TmNi4Zn (space group F-43m), (111) surface; RPBE (remark: on the Ni side of (111), next to Ni and Tm); barrier to splitting gaseous CO in RPBE: 1.04 eV; barrier to splitting adsorbed CO in RPBE: 2.98 eV; transition-state energy for splitting CO in RPBE: 1.04 eV; energy of CO's fragments side by side in RPBE: -0.42 eV